Computed values

transition state of the gas-phase ligand exchange Rh(CH2CHCH2)3 + SiH3N(CH3)2 → Rh(CH2CHCH2)2(N(CH3)2) + SiH3CH2CHCH2, S = 0 pathway, step 2 of 2 by ωB97X-D3(BJ) → r_Si–C (bond formed during the reaction) 1.89 Å, Mayer bond order (MBO) of the Si–C bond created during the reaction 1.00